Within PBEsol, Nb on Al's site at the 1/2⟨110⟩ 60° dislocation in Al (Fm-3m) (Burgers vector 1/2⟨110⟩, line along ⟨110⟩, glide plane (111), one defect per 8.5 Å of line) is found to have a nearest-neighbor distance of Nb in the bulk of 2.81 angstrom and a Löwdin atomic charge on Nb (bulk) of 0.10 e.